Simulation summary

r²SCAN predicts that HfZr₂PdCu₂Al₃ (Amm2) has a minimum copper–aluminum bond distance d_min of 2.50 angstrom, a minimum palladium–aluminum bond distance d_min of 2.59 angstrom, a minimum hafnium–palladium bond distance d_min of 2.75 angstrom and a minimum zirconium–palladium bond distance d_min of 2.79 angstrom.

r²SCAN+rVV10 predicts that Sr₂Bi₄Sb (Fmmm) has a smallest bismuth–bismuth separation d_min of 3.39 angstrom and a minimum strontium–antimony bond distance d_min of 3.39 angstrom.

r²SCAN gives Pd6Al2P (P-62m) a Drude plasma frequency of 4.31 eV, a √⟨v_F²⟩ of 5.51 ×10⁵ m/s, a ρ_0λ product of 16.1 ×10⁻¹⁶ Ω m², a lowest free-carrier plasma energy of 3.73 eV, a maximum plasma frequency of 5.30 eV and a ρ × λ (best axis) of 11.3 ×10⁻¹⁶ Ω m².

r²SCAN+rVV10 predicts that Rb₂TcI₆ (Fm3̄m) has a formation energy from the elements of -0.9 eV atom⁻¹.